Computed values

crystal & space group & case & theory & result \\
\hline
skutterudite LaP12Ru4 & - & Ir on the Ru site, 1 of 8 replaced & r²SCAN & ΔE_sub -1.0 eV \\
FeNbO4 & F222 & Zn on the Fe site, 1 of 8 replaced & PBEsol+U & net spin magnetisation per cell 4 μB; largest atomic spin magnetic moment 4.071 μB \\
β-BaZn2As2 & I4/mmm & P substituting for As, 1 in 10 & PET-MAD-S 1.6 (machine-learned potential) & ΔE_sub 0.0 eV \\
ordered GaAl0.5In0.5O3 & Cm & - & MACE-MPA-0 (machine-learned potential) & formation enthalpy -2.2 eV atom⁻¹ \\
(11-20)-oriented ordered Cd0.5Zn0.5S0.5Se0.5 surface & R3m & t_film = 8.2 Å & PBE & ionization energy 5.9 eV \\
HfS5SeSn2 & P3m1 & Te on the Se site, 1 of 4 replaced & r²SCAN+D3(BJ) & ΔE_sub 0.8 eV \\
ScGaAl2SiO8 & Cm & - & PBE & density 3.881 g/cc; mean nearest-neighbour (NN) spacing 1.835 Å; unit-cell edge length a 12.29 Å; b lattice parameter 2.961 Å; lattice constant c 9.464 Å; β (conventional cell) 126.2 deg \\
ordered HgTe0.25S0.75 & P-43m & neutral missing Te atom, 32-atom cell, μi = μi(pure element) & PET-MAD-S 1.6 (machine-learned potential) & formation enthalpy 1.5 eV \\